crystal; symmetry; functional; electronic density of states near the Fermi level (within about 0.2 eV) [states/eV per atom]; mean Fermi velocity ⟨v_F⟩ [10⁵ m/s]
tetragonal intermetallic Cu3Al; I4/mmm; r²SCAN+rVV10; 0.296; 9.837